- WMoSTe3 [Pmc21], +3% biaxial strain in the (001) plane, other dimensions held: rev-vdW-DF2 directionally averaged hole effective mass (harmonic mean) 1.368 mₑ, ΔE vs. the undeformed cell 21.64 meV/atom, average in-plane stress (tensile positive) 4.686 GPa